Simulation summary

Calculations on Cd substituting for Tl in a sheet of TlGaSSe (25% Cd) with DFT-PBE (remark: doubtful) yield a work function of 5.62 eV. With DFT-PBEsol, we obtain for the Ga1 Li1 Mg2(110) surface in No. 225 (4.6 Å thick film) a work function of 3.31 eV. With DFT-PBEsol, we obtain for the Co1 Fe1(11-20) surface in No. 187 (4.8 Å thick film) (remark: doubtful) a work function of 4.58 eV. Calculations on the CsCl-type cobalt monoaluminide(110) surface (6.0 Å thick film) with DFT-PBEsol yield a work function of 4.90 eV. With DFT-PBEsol, we obtain for the Ge1 Ni1 Ti1(010) surface in No. 62 (5.6 Å thick film) a work function of 4.61 eV. Calculations on a (111)-oriented film of gold (thickness of about 12 Å, with substitution of the outermost Au by Pt) with DFT-PBE yield a work function of 5.97 eV. Calculations on the MnP-type platinum monosilicide(001) surface (5.9 Å thick film) with DFT-PBEsol yield a work function of 4.76 eV. Experimentally, PtSi (Pnma) has a work function of 4.97 eV. With PBE+rVV10L, we obtain for the Cu1 P1 Si1 Zr1(100) surface in No. 129 (7.1 Å thick film) a work function of 4.74 eV. With DFT-PBEsol, we obtain for the Mn3 Sn1(0001) surface in No. 194 (4.2 Å thick film) a work function of 4.53 eV. Calculations on the C1 Ge2 Si1(11-20) surface in No. 156 (5.4 Å thick film) with DFT-PBEsol yield a work function of 5.01 eV. With DFT-PBE, we obtain for an arsenic atom occupying a tellurium lattice site in a sheet of Sb2 Se2 Te1 (14.3% As doping) a work function of 5.46 eV. With DFT-PBEsol, we obtain for an iodine atom occupying a selenium lattice site in a sheet of Se1 Sn1 Te1 (14.3% I doping) (remark: doubtful) a work function of 5.28 eV. Calculations on the rock salt hafnium(IV) carbide(001) surface (9.2 Å thick film) with DFT-PBEsol yield a work function of 4.04 eV. In experiments on HfC (Fm-3m), the work function is 3.4 eV. Calculations on the Heusler VMn₂Al(110) surface (8.1 Å thick film) with DFT-PBEsol (remark: doubtful) yield a work function of 4.85 eV. With revPBE, we obtain for the 3C-metallic silver(001) surface (6.2 Å thick film) a work function of 4.11 eV. Measurements on it find a work function of 4.64 eV (fcc, single crystal, (001) face). Calculations on the C1 Mo1 V1(100) surface in No. 119 (4.2 Å thick film) with DFT (LDA) yield a work function of 4.66 eV.